Calculated properties

1. Hf2PtNi in Amm2: PBEsol average volume per atom 17 Å³ per atom